Simulation summary

RbTl3Cl4 (Cmmm)
functional: r2SCAN+rVV10
mean atomic volume: 32.9 A^3/atom

Ca2CoTaO6 (P21/m)
functional: r2SCAN+U
mean atomic volume: 11.6 A^3/atom